First-principles data

Cu(cyclo[CCHCHCHCH])(P(CH3)3) adsorbed on Al/Cu-terminated η2-CuAl(001) (axes b < c < a) by rev-vdW-DF2 -> adsorbate net charge from Bader charge analysis -1.29 e, work function change upon adsorption at one adsorbate per 1.48 nm² -0.67 eV, highest unscaled harmonic adsorbate frequency ω_max 3116 cm-1
a-Si2N2O (1.7 NH2 nm⁻², 3.4 OH nm⁻², 3.4 NH nm⁻²), etch step (*NH)(*O)Si(OH)2 + H2O(g) → (*O)Si(OH)3 + *NH2 (H2O breaking the Si-N back bond; once the site has reacted with 1 H2O), initial d(Si-O) = 1.62, 1.63, 1.66 Å and d(Si-N) = 1.71 Å at the reacting Si, 1.71 Å bond broken, cell area 1.18 nm² by transition-state theory on rev-vdW-DF2//r2SCAN+rVV10 (remark: r2SCAN+rVV10 missed its lab check on barriers; its edge-sharing tetrahedra may be unusually reactive; one patch of a glass that a learned potential made; one site of one small amorphous model; the surface is metastable, as it has a lower form) -> log10 of the reaction rate per free site in s⁻¹ from the gas phase at 1 Torr and 250 °C -10.4, log10 of the reaction rate per free site in s⁻¹ from the gas phase at 1 Torr and 600 °C -5.4, log10 of the forward rate constant (s⁻¹) at 25 °C, starting from the adsorbed reactant -20.5, log10 of the forward rate constant (s⁻¹) at 250 °C, starting from the adsorbed reactant -6.5, log10 of the forward rate constant (s⁻¹) at 600 °C, starting from the adsorbed reactant 1.0
free-standing rock-salt (Fm-3m) AlN(110) slab with 10 cation layers, (2×2) cell, 5 H2O(ads)/46 Å² on each side by one-shot HSE06 on r2SCAN+rVV10 orbitals and geometries (remark: not checked against measurements; some molecules are loosely bound and turn easily; sensitive to the arrangement of H; the k-mesh can miss a band edge) -> E_vac − E_VBM averaged over both surfaces 3.54 eV, mean electron affinity of the two faces 0.71 eV, computed energy band gap (counting any surface states) 2.82 eV
bare diamond(100), with symmetric dimers (2×1), C atom (bonded to 3 H and C; C-C 1.49 Å) of intact adsorbed acetylacetone (enol), adsorbate coverage of 0.99 per nm² by PBEsol ΔSCF on r2SCAN+rVV10 geometries (remark: at best metastable, as a reacted form is lower) -> C 1s binding energy (referenced to the vacuum level of the adsorbate-free surface, calibrated to one measured line) 290.35 eV, C 1s binding energy shift relative to the substrate peak -0.71 eV
(101) surface of α-cristobalite SiO2 with a single-silanol density of 4.9 nm⁻², C atom (in a molecule with no bond to the surface; bonded to 3 H and C; one of 6 alike) of intact adsorbed 2,2,6,6-tetramethyl-3,5-heptanedione (enol), adsorbate coverage of 0.61 per nm² by r2SCAN ΔSCF on r2SCAN+rVV10 geometries (remark: not checked against measurements) -> core-level C 1s binding-energy shift (relative to C bonded to 3 H and C in gaseous Hthd, a mean over 6 such atoms) -0.09 eV, initial-state part of the C 1s shift (relative to C bonded to 3 H and C in gaseous Hthd, a mean over 6 such atoms) 0.63 eV, final-state (screening) part of the C 1s shift (relative to C bonded to 3 H and C in gaseous Hthd, a mean over 6 such atoms) -0.72 eV
bare molybdenum (110) substrate, band of the rock of CH3 bonded to N (the 3rd highest in wavenumber of 4 such; one mode per cell) at the reacting site before the step NMe2* + H* → HNMe2 (earlier: HNMe2 dissociates at a bond to H), slab model with a cell area of 1.1 nm² by rev-vdW-DF2 (remark: such values missed their lab check in r2SCAN+rVV10) -> harmonic frequency 1041 cm-1
the reaction Si3H8* → SiH3SiH2SiH2* + H* on Si-terminated C54-TiSi2(111) precovered with 1.7 C6H6 per nm², 1.82 nm² cell by rev-vdW-DF2 (remark: this method missed its lab check on clean surfaces' barriers; the saddle is mainly another motion than the bond's breaking; the clean surface's cell may differ in width) -> transition-state energy relative to that on the clean surface, both referenced to the gas phase -0.34 eV
an Al vacancy near the interface of pseudomorphic Al0.25Ga0.75N on GaN(0001), 3.5 Å into the Al0.25Ga0.75N from interface 2, the N face, (000-1), of GaN against Al0.25Ga0.75N, at a site bonded to 4 N by HISS (remark: one site in one model; the defect moves or rebonds away from this site; the same calculation in HSE06 missed its lab check) -> U_eff (q = +3) 1.05 eV
GaN(10-10) with each topmost Ga capped by one NH2 and each topmost N by one H, etch step *Ga + *NH2 + HF(g) + NH3(g) → *Ga-F + NH3(g) + NH3(g) (HF turning NH2 into NH3, with NH3 as the proton's relay), lateral cell size: 0.99 nm² by RPBE//r2SCAN+rVV10 (remark: not checked against measurements) -> combined adsorption energy E_ads of both molecules in the pre-reaction complex (negative if favourable) -0.39 eV, reaction energy from separated reactants to separated products -1.09 eV, reaction energy from separated reactants to adsorbed products -0.10 eV, total desorption energy of the two gaseous products -0.98 eV
a-InGaO (In:Ga = 1:2), O atom (bonded to 1 In and 2 Ga; 3.40 Å from the defect) at an O vacancy holding one H (charge -1; as H on metal; the missing O was bonded to 1 In and 2 Ga; nearest metals Ga at 1.6 Å, In at 1.7 Å, Ga at 2.1 Å, Ga at 3.2 Å and Ga at 3.8 Å) by HSE06 on r2SCAN geometries (remark: such values missed their lab check; a learned potential made the glass; metals trap two of the electrons, and in HSE06 such forms are almost never as stable as charge +1) -> oxygen-17 quadrupolar coupling C_Q 4.92 MHz
Al2SbAs (P-4m2), Ir on Al's site, an ordered alloy by DD-RSH-CAM -> ZPL of the conduction-band-to-defect transition (initial charge state +1) 1.13 eV, relaxation energy E_rel (electron capture, initial charge +1) 0.18 eV, ⟨ħω⟩ (e⁻ capture, initial q = +1) 25 meV, Huang–Rhys factor S (lower bound, electron capture, q = +1) 7.2, classical nonradiative multiphonon (NMP) barrier for electron capture in charge state +1 1.22 eV, luminescence peak if a centre of charge +1 captures an electron radiatively 0.95 eV
vacancy-compensated Nd-doped Pca2₁ ZrO2, Nd on 6.25% of cation sites and vacancies on 1.56% of O sites, (001) film, 0% biaxial strain, one Zr30Nd2O63 SQS by r2SCAN+rVV10 (remark: not checked against measurements) -> mean static k value at fixed strain 25.8, ε_zz^S (static, z along the film normal) 28.7, average high-frequency dielectric constant ε_∞ 5.00, low-frequency dielectric constant along [100], the long axis, at constant strain 21.7, b-axis static k value at fixed strain 26.9, static relative permittivity ε_r along the polar c-axis at constant strain 28.7
4H-SiC(0001):OH (1 OH per top Si), band of the Si-O stretch of OH bonded to Hf and Si (2 modes per cell) at the reacting site after the step O-H* + Hf(NMe2)4 → O-Hf(NMe2)3* + HNMe2, slab model with a cell area of 1.0 nm² by r2SCAN+rVV10 (remark: an idealized termination; the product may have lower forms) -> mean harmonic wavenumber weighted by IR intensity 789 cm-1, harmonic band position after H → D exchange 769 cm-1
(100)-oriented tetragonal ZrO2 film (P42/nmc) sandwiched between short-circuited nitrogen-terminated TiN(111) electrodes, 8-cation-plane film at the polar phase's lattice, pseudocubic indices, 4-fold axis in-plane ∥ the polar phase's long axis, rock-salt TiN strained to fit the film, abrupt single-domain by HSE06 band edges on the r2SCAN+rVV10 line-up (remark: this method missed its lab check; an electrode reconstructed) -> electron barrier height averaged over both interfaces 2.20 eV, average p-type Schottky barrier height of the two interfaces 3.54 eV
monoclinic zirconia (P2_1/c), C_O–Ca_Zr center, charge -1, spin 1/2, on the O site with 3 Zr at a mean 2.09 Å, about C1 symmetry, nucleus: O with 3 Zr at 2.04 to 2.16 Å, 2.74 Å from the atom with the most spin by PBEsol on HSE06 geometries (remark: the sign means little, as η is near 1) -> ¹⁷O nuclear quadrupole coupling e²Qq/h 0.32 MHz
α-Al2O3 (R-3c), Mg on Al's site next to Zn on Al's site, in its lowest form at each charge by DFT-r2SCAN (remark: the supercell may bias an open shell's anisotropy; not checked against measurements) -> slope of defect formation energy vs. (001) biaxial tensile strain, charge state +1, Fermi level at VBM -143 meV/%, lowest slope of formation energy vs. tensile strain among defect orientations, uniaxial stress along [100], charge +1, Fermi level at the valence band maximum -61 meV/%, formation energy change per unit tensile strain under [100] uniaxial stress, highest value over orientations, q = +1, E_F at the valence band maximum -33 meV/%
amorphous oxide with a metal composition of In:Ga:Zn = 2:3:1, metal atom (of those within 4 Å) whose 1s level changes most at interstitial H (charge +1) by LAK ΔSCF on r2SCAN geometries (remark: not checked against measurements; a learned potential made the glass; some sites aren't minima in HSE06; some sites include a lasting rearrangement of the glass) -> 1σ of the In 3d CLS (N = 12 sites with In as that atom) 0.21 eV
a-GaZnO (Ga:Zn = 5:1), O atom (bonded to 2 Ga at 1.80 to 1.97 Å), melt-quench model no. 6, without defects by HSE06 on r2SCAN geometries (remark: such values missed their lab check; a learned potential made the glass) -> oxygen-17 quadrupolar coupling C_Q 6.46 MHz
oxygen-vacancy–sulfur complex near the interface of an amorphous HfO2 film on amorphous In3GaZn2O8, distance from interface 1 into the amorphous HfO2: 0.1 Å by TASK (remark: one site in one model; the glass itself may hold the carrier; the defect moves or rebonds away from this site; includes a wider rearrangement of the stack; its depth differs with its charge; the same calculation in HSE06 missed its lab check) -> +6/+4 trap level above the valence band edge of amorphous In3GaZn2O8 0.50 eV, +4/0 trap level above the valence band edge of amorphous In3GaZn2O8 0.67 eV
a-InGaO (In:Ga = 1:1), O atom (bonded to 3 In and 1 Ga; 3.72 Å from the defect) at an O vacancy holding one H (charge -1; as H on metal; the missing O was bonded to 2 In and 2 Ga; nearest metals Ga at 2.3 Å, In at 2.3 Å, Ga at 2.5 Å, In at 2.7 Å and Ga at 2.8 Å) by DFT-r2SCAN (remark: not checked against measurements; a learned potential made the glass; it may ionize in a larger cell; metals trap two of the electrons, and in HSE06 such forms are almost never as stable as charge +1; without the cell's charged background, about 0.2 eV higher per unit of positive charge; with the core hole its sign may differ) -> O 1s BE shift (initial state only) vs. mean O BE of the defect-free film -0.12 eV, change in the atom's initial-state O 1s binding energy on introducing the defect 0.00 eV
cubic yttrium oxide (Ia-3), N_O–Va_Y center, charge state +2, C1 symmetry by DFT-r2SCAN -> average distance between the defect N atom and 2 neighboring O atoms 1.262 Å, total spin magnetic moment 0 Bohr magnetons
β-Si3N4(0001) at surface densities of 6.0 F nm⁻² and 6.0 NH nm⁻², etch step (*N)2(*NH)SiF + FNO(g) → (*N)2SiF2 + *NH(NO) (FNO breaking the Si-N back bond (to *NH)), lateral cell size: 1.50 nm² by r2SCAN+rVV10 -> product Si-F bond length (new bond) 1.60 Å, length of the new N-N bond in the product 1.40 Å
acetylacetonate release SiCl3OC(CH3)(CHC(CH3)(O))* → acac* + SiCl3* on mixed Co/Si-terminated CoSi2(110), acac: acetylacetonate by harmonic transition-state theory on optB88-vdW//rev-vdW-DF2 (remark: the same calculation in rev-vdW-DF2 missed its lab check on barriers; only an estimate, as no saddle converged) -> log10 of the reverse rate constant in s⁻¹ at 300 °C, per site at unit coverages 2.2, reactive sticking coefficient at 300 °C (log10) 0.0
gaseous Rh(SiClF2)Cl2 by ωB97M-V//ωB97X-D3(BJ) -> ground-state spin multiplicity (2S+1) 3